DFT results

formula & symmetry & functional & CIE L* & a* value & CIELAB yellow-blue coordinate b* & chroma in the CIE L*a*b* colour space \\
\hline
Fe6CoPt & R-3m & r2SCAN & 80 & -1 & 2 & 2 \\